Calculated properties

When B(i) in Bi3SbTe6 (R-3m, rhombohedral) (an ordered alloy) is calculated with r2SCAN+rVV10, the shortest B–Te separation, defect charge +3 is 2.28 angstrom and the shortest B–Te separation, defect charge +1 is 2.31 angstrom.